DFT results

r2SCAN meta-GGA gives a Zn atom (bonded to 4 O; 2.71 Å from the defect) at an O vacancy holding two H (charge +2; as one H on metal and a hydroxyl; the missing O was bonded to 2 In, 1 Ga and 1 Zn; nearest metals In at 2.0 Å, Zn at 2.1 Å, Ga at 2.3 Å, In at 2.8 Å and Zn at 3.2 Å) in amorphous InGaZnO4 (remark: not checked against measurements; a learned potential made the glass; without the cell's charged background, about 0.2 eV higher per unit of positive charge; with the core hole its sign may differ) a Zn 1s BE shift (initial state only) vs. mean Zn BE of the defect-free film of 0.21 eV and a change in the atom's initial-state Zn 1s binding energy on introducing the defect of 0.29 eV.